Simulation summary

With r2SCAN+rVV10, we obtain for monoclinic Sc2SnTe5 (space group Cm) a D_calc of 5.72 g/cc, an energy relative to competing phases of 42 meV/atom, an E_coh of 3.98 eV atom⁻¹ and a total DOS at the Fermi energy of 0.05 per eV per atom. Calculations on orthorhombic Ba2Ag4O3 (space group Cmcm) with r²SCAN yield a D_calc of 7.63 g/cc, an energy relative to competing phases of 45 meV/atom, an E_coh of 3.99 eV atom⁻¹ and a total DOS at the Fermi energy of 0.12 per eV per atom. With r²SCAN, we obtain for orthorhombic AuGaHfO3 (space group Pbca) a D_calc of 10.27 g/cc, an energy relative to competing phases of 79 meV/atom and an E_coh of 5.95 eV atom⁻¹. Calculations on triclinic V2SiSe5 (space group P1) with r2SCAN+rVV10 yield a D_calc of 4.67 g/cc, an energy relative to competing phases of 45 meV/atom, an E_coh of 4.30 eV atom⁻¹ and a total DOS at the Fermi energy of 0.19 per eV per atom. Calculations on LiZnP (space group P63/mmc) with r²SCAN yield a D_calc of 3.45 g/cc, an energy relative to competing phases of 113 meV/atom and an E_coh of 2.69 eV atom⁻¹. Calculations on monoclinic Mn3Te4 (space group C2/m) with r²SCAN yield a D_calc of 6.09 g/cc, an energy relative to competing phases of 46 meV/atom, an E_coh of 3.16 eV atom⁻¹ and a total DOS at the Fermi energy of 0.40 per eV per atom. With r2SCAN+U, we obtain for MnInO2(BO3) (space group P-1) a D_calc of 5.37 g/cc, an energy relative to competing phases of 58 meV/atom and a total DOS at the Fermi energy of 0.26 per eV per atom. Calculations on cubic Ti3VMn2C (space group Fd-3m) with PBEsol yield a D_calc of 6.05 g/cc, an energy relative to competing phases of 80 meV/atom and a total DOS at the Fermi energy of 0.95 per eV per atom. Calculations on triclinic Au3IrOF4 (space group P-1) with r²SCAN yield a D_calc of 9.21 g/cc, an energy relative to competing phases of 86 meV/atom, an E_coh of 3.52 eV atom⁻¹ and a total DOS at the Fermi energy of 0.33 per eV per atom. With r²SCAN, we obtain for InThMo2N5 (space group P3) a D_calc of 8.35 g/cc, an energy relative to competing phases of 126 meV/atom, an E_coh of 5.58 eV atom⁻¹ and a total DOS at the Fermi energy of 0.16 per eV per atom. With r2SCAN+rVV10, we obtain for Pt2Se (space group P4/nmm) a D_calc of 14.67 g/cc, an energy relative to competing phases of 277 meV/atom, an E_coh of 4.98 eV atom⁻¹ and a total DOS at the Fermi energy of 1.06 per eV per atom. Calculations on orthorhombic Bi2IrO6 (space group Pbca) with r2SCAN+rVV10 yield a D_calc of 10.35 g/cc, an E_coh of 4.42 eV atom⁻¹ and a total DOS at the Fermi energy of 0.18 per eV per atom. Calculations on orthorhombic Rb2CuVO4 (space group Cmc2_1) with r²SCAN yield a D_calc of 4.20 g/cc, an energy relative to competing phases of 60 meV/atom and an E_coh of 4.71 eV atom⁻¹. Calculations on rhombohedral Hf3BN5 (space group R-3c) with r²SCAN yield a D_calc of 9.17 g/cc, an energy relative to competing phases of 214 meV/atom and an E_coh of 7.02 eV atom⁻¹. With r2SCAN+U, we obtain for monoclinic FePtInO5 (space group P2_1) a D_calc of 8.21 g/cc and an energy relative to competing phases of 72 meV/atom. With r²SCAN, we obtain for orthorhombic Cm6NiSb2 (space group Immm) a D_calc of 11.75 g/cc, an energy relative to competing phases of 88 meV/atom, an E_coh of 4.18 eV atom⁻¹ and a total DOS at the Fermi energy of 0.65 per eV per atom. With r²SCAN, we obtain for orthorhombic MoB2O6 (space group Pmn2_1) a D_calc of 3.28 g/cc, an energy relative to competing phases of 33 meV/atom and an E_coh of 6.20 eV atom⁻¹. Calculations on orthorhombic GeSe3S (space group Pbcm) with r2SCAN+rVV10 yield a D_calc of 4.00 g/cc, an energy relative to competing phases of 52 meV/atom and an E_coh of 3.21 eV atom⁻¹. With r²SCAN, we obtain for LaV3SiBi (space group Amm2) a D_calc of 7.12 g/cc, an energy relative to competing phases of 303 meV/atom, an E_coh of 4.62 eV atom⁻¹ and a total DOS at the Fermi energy of 0.66 per eV per atom. With r2SCAN+rVV10, we obtain for hexagonal HfO(CO3) (space group P-6m2) a D_calc of 5.60 g/cc, an energy relative to competing phases of 177 meV/atom and an E_coh of 6.75 eV atom⁻¹. With r2SCAN+rVV10, we obtain for monoclinic Hg5Ge8Bi7 (space group P2_1/m) (without spin polarization) a D_calc of 8.93 g/cc, an E_coh of 2.67 eV atom⁻¹ and a total DOS at the Fermi energy of 0.145 per eV per atom. With r2SCAN+D4, we obtain for triclinic C20H2O10N20Se18 (space group P-1) a D_calc of 3.06 g/cc and an energy relative to competing phases of 499 meV/atom. Calculations on SrLa3SbSe4 (space group Pnma) with r²SCAN yield a D_calc of 5.53 g/cc and an E_coh of 4.98 eV atom⁻¹. With r²SCAN, we obtain for orthorhombic Zn3Be2O5 (space group Pmmm) a D_calc of 5.07 g/cc, an energy relative to competing phases of 206 meV/atom and an E_coh of 4.59 eV atom⁻¹.